Simulation summary

* bare Ru(0001), band of the antisymmetric deformation of CH3 bonded to Ru and Si (the lower in wavenumber of 2 such; 2 modes per cell) at the reacting site before the step Cl* + SiMe3* → SiMe3Cl (earlier: SiMe3Cl dissociates at its bond to Cl), 1.0 nm² cell: r2SCAN+rVV10 (remark: not checked against measurements) IR intensity per cell from the dynamic dipole normal to the surface 2.2 km/mol
* amorphous In-Ga-Zn oxide (In:Ga:Zn = 1:1:2), O atom (bonded to 1 In, 2 Ga and 1 Zn; 3.52 Å from the defect) at an O vacancy (charge 0; the missing O was bonded to 2 In and 1 Ga; nearest metals Ga at 1.5 Å, In at 1.7 Å, In at 2.2 Å, Ga at 3.3 Å and Ga at 3.5 Å): HSE06 on r2SCAN geometries (remark: such values missed their lab check; a learned potential made the glass) electric quadrupole coupling constant C_Q of the O-17 nucleus 3.18 MHz
* a Si vacancy near the interface of HfO2/SiO2 on Si(110), 2.7 Å into the Si from interface 4, the lower (110) face of Si against SiO2, at a site bonded to 4 Si: HISS (remark: one site in one model; one charge is only metastable; the same calculation in HSE06 missed its lab check) energy of the -1/-2 charge transition level above the valence-band maximum of silicon 1.50 eV
* an adlayer of atomic Cl on Al/Cu-terminated η2-CuAl(001) (axes b < c < a), 1.23 nm² cell: optB88-vdW//rev-vdW-DF2 (remark: not checked against measurements; the surface itself rearranges) E$_f$ per adsorbate at 8.1 nm⁻² (average, referenced to Cl$_2$(g)) -2.34 eV, E$_f$ per adsorbate at 9.7 nm⁻² (average, referenced to Cl$_2$(g)) -2.20 eV